DFT results

With r2SCAN, we obtain for cubic Laves phase NaAu2 a colour CIELAB (L*) of 81, a colour CIELAB (a*) of 17, a colour CIELAB (b*) of 8 and a colour CIELAB (C*) of 18.
Calculations on Pd4P (No. 88) with r2SCAN yield a colour CIELAB (L*) of 79, a colour CIELAB (a*) of 6, a colour CIELAB (b*) of 5 and a colour CIELAB (C*) of 7.
Calculations on Cu13Al3 (No. 38) with r2SCAN yield a colour CIELAB (L*) of 83, a colour CIELAB (a*) of 13, a colour CIELAB (b*) of 10 and a colour CIELAB (C*) of 16.
Calculations on Sc11Rh4Al9 (No. 65) with r2SCAN yield a colour CIELAB (L*) of 78, a colour CIELAB (a*) of 1, a colour CIELAB (b*) of 0.00 and a colour CIELAB (C*) of 1.
Calculations on CaPt4Al6 (P-6m2) with r2SCAN yield a colour CIELAB (L*) of 80, a colour CIELAB (a*) of 6, a colour CIELAB (b*) of 4 and a colour CIELAB (C*) of 7.
With r2SCAN, we obtain for Ba2Pt6GeSb (No. 166) a colour CIELAB (L*) of 74, a colour CIELAB (a*) of 0.00, a colour CIELAB (b*) of -1 and a colour CIELAB (C*) of 1.
Calculations on Fe2Co2Al (R-3m) with r2SCAN yield a colour CIELAB (L*) of 78, a colour CIELAB (a*) of 2, a colour CIELAB (b*) of 5 and a colour CIELAB (C*) of 5.
Calculations on Mg3Ag2 (I4/mmm) with r2SCAN yield a colour CIELAB (L*) of 91, a colour CIELAB (a*) of -1, a colour CIELAB (b*) of 0.00 and a colour CIELAB (C*) of 1.